DFT results

compound	symmetry	functional	bulk modulus B [GPa]
FeIn₂Te₃Se	P1, no. 1	r2SCAN+rVV10	30
DyFeB₄	Pbam, no. 55	DFT-r2SCAN	199
Ti3Nb2C4	C2/m	DFT-r2SCAN	223
Ir₂NbGa	I4/mmm, no. 139	DFT-r2SCAN	266
digallium pentatelluride	Cmc2₁, no. 36	r2SCAN+rVV10	20
Cs₃Nb₂Br₉	P6₃/mmc, no. 194	r2SCAN+rVV10	16
Ca₃Au₄Zn₇	C2/m, no. 12	DFT-r2SCAN	77
SrMgPd2Ga2	P-3m1	DFT-r2SCAN	70